Compound  Symmetry  System  Method  Remark  Result  measured
MoN$_{2}$Ti  P$\bar{3}$m1, #164  (10$\bar{1}$0) slab, 9.7 Å thick film  PBE  -  DOS within ~0.2 eV of E$_{F}$ 0.439 states/eV per atom  -
Nb2Cd3P4  P-43m  Ag substituting for Cd, 1 in 12  PBEsol  -  energy of substitution -0.15 eV  -
In6Al  C2/m  (100) surface, 11.7 Å film  PBE  -  surface formation energy 0.31 J/m2  -
GeN$_{8}$Si$_{5}$  Pm, #6  Si-site In (InSi) (site 4 of 5), sublattice concentration 1/10  HSE06  doubtful: the k-mesh, or the interpolation on it, may be too coarse  net spin magnetization integrated over the cell 0.500 μB  -
GeHfO$_{8}$SiZr  I$\bar{4}$m2, #119  -  SevenNet-l3i5 (machine-learned potential)  -  bulk modulus K 202 GPa  -
orthorhombic GaLiS$_{2}$  -  (100) slab, 13.1 Å thick film  PBE0@PBE  -  E$_{vac}$ − E$_{VBM}$ 7.22 eV  -
cubic perovskite F$_{3}$KMn  Pm$\bar{3}$m, #221  -  r²SCAN  -  maximum local spin moment 4.562 μB  ordered moment 5.1 μB (perovskite, for Mn, neutron diffraction)
InN$_{2}$Sc  P4/mmm, #123  (110) slab, 11.4 Å thick film  SCAN  doubtful: it includes the strain energy of another functional's geometry  surface formation energy 1.07 J/m2  -
Ni$_{2}$Pd  C2/c, #15  -  EAM (force field)  -  lowest ω$_{opt}$(Γ) (< 0 if imaginary) 90.76 cm^-1  -
HfMgN$_{2}$  I$\bar{4}$2d, #122  -  PBE  -  formation energy -1.31 eV/atom  -
BaS$_{6}$Sc$_{2}$Sr$_{2}$  I4mm, #107  -  PBEsol  -  orientationally averaged effective hole mass (harmonic average) 0.579 mₑ  -
AsBrTa  R3m, #160  2D slab, 1-layer-thick film  PBE+D3(BJ)  doubtful  workfunction 3.86 eV  -